Within rev-vdW-DF2, a neutral phosphorus-site vacancy (V_P) (next to 3 Pt) in La2PtPdP2 (P-6m2) (24-atom host supercell) is found to have a density of states within about 0.4 eV of the Fermi energy of 0.432 states/eV per atom.
Within PBEsol, an iron atom occupying a silicon lattice site (Fe_Si) in Ir2Si (Pnma) (1 of 8 replaced) is found to have a density of states within about 0.4 eV of the Fermi energy of 0.548 states/eV per atom, a degree of spin polarisation around EF of 2.84 %, a total spin magnetic moment of the cell of 3.601 Bohr magnetons and a largest on-site spin moment of 2.790 Bohr magnetons.
A neutral strontium-site vacancy (V_Sr) (next to 4 Au and 8 Zn) in Sr2AuZn3 (Fmmm) (36-atom host supercell) was studied in PBEsol, where its density of states within about 0.4 eV of the Fermi energy equals 0.616 states/eV per atom.
Within r2SCAN, Bi substituting for Si (site 3 of 3) in Nb5Si3 (Fmmm) (1 in 12) is found to have a density of states within about 0.4 eV of the Fermi energy of 0.437 states/eV per atom.
InSnSb (F-43m) was studied in LDA (remark: doubtful), where its density of states within about 0.4 eV of the Fermi energy equals 0.332 states/eV per atom.
Within HSE06, a neutral rhodium-site vacancy (V_Rh) in BaRh2Zn2 (I4/mmm) (25-atom host supercell) is found to have a density of states within about 0.4 eV of the Fermi energy of 0.259 states/eV per atom.
Within AM05, a molybdenum atom occupying a tungsten lattice site (Mo_W) in VW2CN2 (P-6m2) (1 of 8 replaced) is found to have a density of states within about 0.4 eV of the Fermi energy of 0.348 states/eV per atom.
A neutral Zr vacancy (next to 11 Zr) in YZr11 (P6/mmm) (36-atom cell) was studied in r2SCAN+SOC, where its density of states within about 0.4 eV of the Fermi energy equals 1.170 states/eV per atom.
Within HSE06, a tungsten atom occupying a tantalum lattice site (W_Ta) in TaZn3 (P4/mmm) (1 of 8 replaced) is found to have a density of states within about 0.4 eV of the Fermi energy of 0.224 states/eV per atom.
Within MS-PBEl, a neutral barium-site vacancy (V_Ba) in Ba2RhIr3Sn4 (P-4m2) (30-atom host supercell) is found to have a density of states within about 0.4 eV of the Fermi energy of 0.594 states/eV per atom.
Within rVV10, a neutral sulfur-site vacancy (V_S) (site 3 of 6) in NbW3S6Te2 (Cm) (24-atom host supercell) (remark: doubtful: the average over energy may be far from the value at the Fermi level itself, and can even change the other way) is found to have a density of states within about 0.4 eV of the Fermi energy of 0.198 states/eV per atom.
A gold atom occupying a tantalum lattice site (Au_Ta) in hexagonal TaSi2 (dopant: Au, 5.56%) was studied in HSE06, where its density of states within about 0.4 eV of the Fermi energy equals 0.245 states/eV per atom.
AlGa2PAs2 (C2/m) was studied in r2SCAN, where its density of states within about 0.4 eV of the Fermi energy equals 0.430 states/eV per atom, its Voigt–Reuss–Hill shear modulus equals 29.72 GPa, its VRH Young's modulus equals 80.03 GPa, its mixing enthalpy with respect to Immm Al3PAs2 and Immm Ga3PAs2 equals 12.24 meV atom⁻¹, its VRH Poisson's ratio equals 0.346 and its longitudinal sound velocity vl (polycrystalline) equals 4.874 km/s.
Within r2SCAN, Nb2CrPt9 (P4/mmm) is found to have a density of states within about 0.4 eV of the Fermi energy of 0.508 states/eV per atom, a degree of spin polarisation around EF of 31.56 % and a largest on-site spin moment of 3.666 Bohr magnetons.
Within PBEsol, As substituting for Se in CdSe (Fm-3m) (1 in 27) is found to have a density of states within about 0.4 eV of the Fermi energy of 0.260 states/eV per atom.
Within r2SCAN, a neutral Hf-on-Pt antisite (site 2 of 3) in Ca2HfPt4Ga3 (P-4m2) (30-atom cell) is found to have a density of states within about 0.4 eV of the Fermi energy of 0.541 states/eV per atom.
Within r2SCAN, an aluminum atom occupying a germanium lattice site (Al_Ge) (5-fold site) in LaNiGe3 (I4mm) (1 of 15 replaced) is found to have a density of states within about 0.4 eV of the Fermi energy of 0.285 states/eV per atom.
Within HSE06, Sc3AuIn2 (P4/mmm) is found to have a density of states within about 0.4 eV of the Fermi energy of 0.589 states/eV per atom.
A cadmium atom occupying a magnesium lattice site (Cd_Mg) in MgLa2N2 (I4/mmm) (1 of 5 replaced) was studied in rMS-RPBEl, where its density of states within about 0.4 eV of the Fermi energy equals 0.328 states/eV per atom.
Within HSE06, neutral antisite nickel on the tin sublattice (Ni_Sn) in ScPtNiSn (F-43m) (32-atom host supercell) is found to have a density of states within about 0.4 eV of the Fermi energy of 0.418 states/eV per atom.
Within PBEsol, Co4Pd3 (P3m1) is found to have a density of states within about 0.4 eV of the Fermi energy of 1.033 states/eV per atom, a degree of spin polarisation around EF of -64.22 %, a Voigt–Reuss–Hill shear modulus of 88.27 GPa, a VRH Young's modulus of 233.2 GPa, a C11 of 352.1 GPa and a C12 of 162.6 GPa.
Within MS1, TiRu4NiAl2 (R-3m) is found to have a density of states within about 0.4 eV of the Fermi energy of 0.598 states/eV per atom.
Within HISS, Sn5Ge7 (Cm) is found to have a density of states within about 0.4 eV of the Fermi energy of 0.027 states/eV per atom.
La2Ir4CuSi3 (P-4m2) was studied in r2SCAN+SOC, where its density of states within about 0.4 eV of the Fermi energy equals 0.477 states/eV per atom.